Computed values

magnesium scandium nitride MgSc$_3$N (No. 221) / SCAN / formation enthalpy: -0.93 eV per atom
CsCl-type VRu / PBEsol (remark: without LO-TO splitting) / top zone-centre optical mode: 87 cm⁻¹